DFT results

At the r²SCAN+rVV10 level, PtSnO4 (Pnma) shows a B0 of 148 GPa.